Calculated properties

We ran r²SCAN-D4//ωB97X-D3(BJ) on the gas-phase dissociation HMe-amd → CH3NHCNCH3 + CH3 (parent molecule: N,N'-dimethylacetamidine) (remark: not checked against measurements) and found that its ΔE_diss(0 K) is 3.47 eV. When cleavage of the AsFCl–Cl bond in gas-phase AsFCl2 is calculated with r²SCAN-D4//ωB97X-D3(BJ) (remark: not checked against measurements), the ΔE_diss(0 K) is 3.35 eV. We ran PBE0-D3(BJ)//ωB97X-D3(BJ) on the gas-phase dissociation HfHCl3 → HfHCl2 + Cl (remark: not checked against measurements) and found that its ΔE_diss(0 K) is 5.35 eV. We ran r²SCAN-D4//ωB97X-D3(BJ) on the gas-phase dissociation TaCl3Br2 → TaCl3Br + Br (remark: not checked against measurements) and found that its ΔE_diss(0 K) is 3.09 eV.